{"compound": "rock-salt MgO", "system": "Ga substitutional on Mg, charge 0, spin 1/2, about Oh symmetry, nucleus: Mg with 6 O at 2.06 to 2.11 Å, 4.24 Å from the atom with the most spin, mean of 6 alike", "method": "r2SCAN on HSE06 geometries", "remark": "this charge is never the stable one; the isotropic part lacks core polarization", "isotropic ²⁵Mg hyperfine coupling a [MHz]": -7.20, "axial ²⁵Mg hyperfine coupling b (A∥ = a + 2b) [MHz]": -0.33}
{"compound": "vacuum-separated HfO2 (001) slab containing 6 cation planes and constructed from the antipolar orthorhombic structure (space group Pbca)", "system": "Miller indices based on a 10.0 × 5.2 × 5.0 Å unit cell, unpassivated, 2 Al_Hf + 1 V_O per 52 Å² cell, Al in the first subsurface cation layer", "method": "LDA on r2SCAN+rVV10 geometries", "remark": "not checked against measurements; includes a move of the O vacancy to the surface", "solution energy (taking up corundum and giving off monoclinic HfO2) [eV per Al]": 0.661, "change on doping in the vacuum-level step (face near the dopants minus far face) [eV]": 0.97}
{"compound": "amorphous ternary oxide containing gallium and zinc in a mole ratio of 1 to 2", "system": "hydroxyl's O at interstitial H (charge +1)", "method": "LAK with a full core hole on r2SCAN geometries", "remark": "such values missed their lab check; a learned potential made the glass; most sites include a lasting rearrangement of the glass", "shift of the centroid of the O K-edge absorption (relative to the same atom without the defect, mean over the 3 sites where it's bonded to 2 Zn) [eV]": 0.93, "shift of the centroid of the O K-edge absorption (relative to the same atom without the defect, mean over the 9 sites where it's bonded to 3 Zn) [eV]": 0.81}
{"compound": "zinc-blende InP", "space_group": "F-43m", "system": "interstitial P, charge +1, Cs symmetry, local vibrational mode: the 5th highest of 7 found about its light atoms, mostly of atoms other than the defect's P, in a phonon gap", "method": "r²SCAN", "remark": "its lab check passed, but had no case like this", "harmonic wavenumber [cm-1]": 269}
{"compound": "(111) surface of CoSi2, terminated by a Si-Co-Si trilayer and initially bare, after adsorbing 12.8 Br per square nanometre", "system": "removal of one surface atom as Co(g), 1.10 nm² supercell", "method": "r2SCAN+rVV10", "remark": "not checked against measurements; a rebuilt layer, which a real surface needn't reach; an upper bound", "removal energy (at the easiest site found, with any ligands taken from the surface) [eV]": 6.13}
{"compound": "reaction MoCp(CO)2(NO)* → Mo(CO)2(NO)* + (Cp)* on Mo(110) precovered with 11.4 O per nm²", "system": "supercell area of 1.75 nm²", "method": "r2SCAN+rVV10//rev-vdW-DF2", "remark": "the same calculation in rev-vdW-DF2 missed its lab check on clean surfaces' barriers; the layer has a lower arrangement that the search missed; the layer rearranges into a higher form than its reference, and a lower one may exist; the clean surface's value is doubtful", "energy of the transition state less that on the clean surface, both relative to the gas [eV]": 3.87}
{"compound": "diamond(111), with one H on each top C atom", "system": "ordered monolayer of the alkene C6H12 (C-H* + R-CH=CH2 → C-CH2CH2R*, R = butyl), 5.21 molecules per nm², 2 per cell", "method": "rev-vdW-DF2", "remark": "this kind of calculation missed its lab check", "monolayer thickness (from the uncoated surface's top atom to the molecules', not counting H) [Å]": 7.9}
{"compound": "MFM capacitor at V = 0 (film: Pca21 HfO2 (001), both electrodes: ZrB2 (0001) with B termination)", "system": "film: 8 cation layers, single domain, electrodes: AlB2-type ZrB2 strained to film, interfaces: abrupt, polarization reference: cubic fluorite", "method": "TASK on r2SCAN+rVV10 geometries", "remark": "the same calculation in r2SCAN+rVV10 missed its lab check; includes any change in the interface's bonding", "change in the electron barrier on polarization switching (pointing away from the electrode minus toward it) [eV]": -1.23}
{"compound": "H12Si108 model of a-Si:H with 10% H", "system": "reaction Si-Si + CH3OH → Si-OCH3 + H-Si of one molecule with one Si-Si bond, at one reaction site screened for a low transition-state energy, with a 2.47 Å bond, first shell of attacked Si: 4 Si, of leaving Si: 4 Si at 102°, 104° and 135° from that bond", "method": "PBE0-D3(BJ) on r2SCAN+rVV10 geometries", "remark": "a learned potential made the glass; the highest of 3 saddles", "computed gap of the cell at Γ (at the transition state) [eV]": 2.00}
{"compound": "free-standing rs-MgO(100) (bulk space group Fm-3m, thickness of 7 cation layers)", "system": "3×3 cell, bare, 1 Be_Mg per 79 Å² cell, dopants in the outermost cation layer", "method": "one-shot HSE06 on r2SCAN+rVV10 orbitals and geometries", "remark": "not checked against measurements; the k-mesh can miss a band edge", "ionisation energy (face near the dopants) [eV]": 6.03, "ionisation energy (far face) [eV]": 5.76, "electron affinity (face near the dopants) [eV]": 1.41, "electron affinity (far face) [eV]": 1.14, "computed band gap (counting any surface states) [eV]": 4.62}
{"compound": "delafossite CoPtO2", "method": "RPBE", "remark": "not checked against measurements", "ballistic conductance per area (across the (0001) plane) [×10¹⁵ S/m²]": 0.0164, "ballistic conductance per area (across the (10-10) plane) [×10¹⁵ S/m²]": 0.403, "ballistic conductance per area (across the (11-20) plane) [×10¹⁵ S/m²]": 0.435, "ballistic conductance per area (across the (10-11) plane) [×10¹⁵ S/m²]": 0.399, "ballistic conductance per area (mean over all planes) [×10¹⁵ S/m²]": 0.331}
{"compound": "α-quartz SiO2", "system": "Sn substitutional on Si next to Cu at an interstitial site, charge 0, spin 1/2, about C1 symmetry, nucleus: Cu with 3 O at 1.97 to 2.05 Å, part of the defect, 3.0 Å from the atom with the most spin", "method": "r2SCAN on HSE06 geometries", "remark": "this charge is never the stable one", "net spin on the atom (in its Voronoi cell) [electrons]": 0.026}
{"compound": "bare monoclinic ZrO2(-111)", "system": "surface Zr atom (bonded to 6 O, and to C of the adsorbate; 0.9 Å below the adsorbate-free surface's top heavy atom) beside intact adsorbed GaEt3, coverage 0.75 per nm²", "method": "r2SCAN ΔSCF on r2SCAN+rVV10 geometries", "remark": "its lab check passed, but had no case like this; less sure for a transition metal in a compound", "core-level Zr 3d5/2 binding-energy shift (relative to the substrate's own line) [eV]": 0.02, "initial-state part of the Zr 3d5/2 shift (relative to the substrate's own line) [eV]": 0.07, "final-state (screening) part of the Zr 3d5/2 shift (relative to the substrate's own line) [eV]": -0.05}
{"compound": "NH2O⁻-mediated Si–Ge bond scission in the SiGe model cluster SiH(OH)2-GeH3 in water", "system": "microsolvated by 3 extra waters, 1 mol/L etchant, associative route", "method": "ωB97M-V/SMD//B3LYP-D4", "remark": "this method missed its lab check; ωB97M-V's barriers for Ge and SiGe are far above those from measured etch rates", "gas-phase electronic part of the Gibbs energy barrier at 25 °C [kJ/mol]": 20.4, "continuum solvation part of the Gibbs energy barrier at 25 °C [kJ/mol]": 9.1, "zero-point part of the Gibbs energy barrier at 25 °C [kJ/mol]": 2.9, "thermal enthalpy part of the Gibbs energy barrier at 25 °C [kJ/mol]": -5.4, "entropic (-TΔS) part of the Gibbs energy barrier at 25 °C [kJ/mol]": 14.6}
{"compound": "CuAu-I ordered InGaAs2", "space_group": "P-4m2", "system": "Sb on Ga's site, net spin 0 μB at charge +2 and 1 μB at charge +1", "method": "DD-r2SCAN", "transition level above valence band (+2/+1) [eV]": 0.46, "transition level below conduction band (+2/+1) [eV]": 0.20}
{"compound": "β-Ga2O3", "space_group": "C2/m", "system": "Ca substitutional on Ga next to an O-site vacancy, charge +3, spin 1, on the Ga site with 4 O at a mean 1.84 Å and the O site with 3 Ga at a mean 1.91 Å, about C1 symmetry, nucleus: Ga with 4 O at 1.81 to 1.91 Å, 1.91 Å from the atom with the most spin, mean of 2 alike", "method": "DD-PBE0 on HSE06 geometries", "remark": "the isotropic part lacks core polarization", "isotropic ⁶⁹Ga hyperfine coupling a [MHz]": -36.9, "axial ⁶⁹Ga hyperfine coupling b (A∥ = a + 2b) [MHz]": -0.58}
{"compound": "gas-phase dissociative ionization e⁻ + CrCp(NH2) → Cr(NH2)⁺ + Cp + 2 e⁻", "method": "CCSD(T)//ωB97X-D3(BJ)", "remark": "not checked against measurements", "thermochemical threshold energy at 0 K [eV]": 10.73}
{"compound": "wet-etch step in which aqueous F⁻ breaks the Zr-O bond of the ZrO2 cluster model Zr(OH)3-OZr(OH)3", "system": "no further explicit waters, etchant at 1 mol/L, an alternative to the lowest path found, a path on which the metal first binds the new group", "method": "LC-ωPBE-D3(BJ)/SMD//B3LYP-D4", "remark": "this method missed its lab check; the metal has fewer neighbors than in many solids, so may react far more easily than its film; the metal may hold too few waters; with so few waters the barrier may be far off; ωB97M-V's barriers on metals are below measured ones; forms with a further bridge, which can be much lower, were left out", "Gibbs energy barrier at 25 °C (largest rise from the reactants or any minimum reached first) [kJ/mol]": 94.5}
{"compound": "interstitial H near the interface of GeO2 on Ge(110)", "system": "0.9 Å into the amorphous GeO2 from interface 2, bonded to 1 O at charge +1, bonded to 1 O at charge -1, Fermi level at the VBM of Ge, against H2 molecules", "method": "r²SCAN", "remark": "one site in one model; not checked against measurements", "formation energy (charge +1) [eV]": 0.05}
{"compound": "fourth transition state in the aqueous cleavage of the Si-N bond of Si(NH2)(OH)2-NH2 (a cluster model of silicon nitride) by two HF", "system": "3 further explicit waters, etchant at 1 mol/L, its parts already together, associative path; at this point: Si-N breaks", "method": "B3LYP-D4/C-PCM", "Si-N distance (bond to the leaving group) [Å]": 2.932, "magnitude of the imaginary frequency [cm-1]": 121}
{"compound": "Al(CH3)I(ads) → Al(CH3)(ads) + I(ads) on the Cu(111) surface", "method": "rev-vdW-DF2", "Al-I distance in the transition state (breaking bond) [Å]": 3.35, "magnitude of the transition state's imaginary frequency (rigid slab) [cm-1]": 45, "net Bader charge on the adsorbate in the transition state [e]": 0.65, "zero-point correction to the forward barrier [eV]": 0.00}
{"compound": "wurtzite GaN", "system": "P substitutional on N next to F at an interstitial site, total magnetization (μB): 0 for q = +3, 1 for q = +2, metastable minimum for q = +2", "method": "r²SCAN", "remark": "it has rearranged away from the named sites; one charge is never the lowest (negative U); from an extrapolated curve; such barriers missed their lab check, and real ones can be far lower", "classical capture barrier from the configuration-coordinate curves (electron capture at charge +3) [eV]": 0.03, "Marcus capture barrier (electron capture at charge +3) [eV]": 0.04, "Marcus capture barrier (hole capture at charge +2) [eV]": 0.14}
{"compound": "an O vacancy near the interface of orthorhombic HfO2(100) on amorphous SiO2", "system": "5.0 Å into the amorphous SiO2 from interface 1, total charge 0, reaction: Si-Si + a free H atom → Si• + H-Si, or a bridge of H", "method": "r2SCAN+rVV10", "remark": "one path at one site in one model; an end point may not be fully relaxed; may include a change elsewhere in the stack; the start is hardly a minimum; not checked against measurements", "energy of the initial state relative to the neutral site alone and a free H atom [eV]": -0.14}
{"compound": "reaction Al(CH3CH(CH2)CH3)2(N(CH3)2)* → Al(CH3CH(CH2)CH3)2* + N(CH3)2* on Al-terminated D023-ZrAl3(110)", "method": "rev-vdW-DF2", "remark": "this method puts whole depositions too far uphill", "reaction energy (each species adsorbed separately) [eV]": -0.37}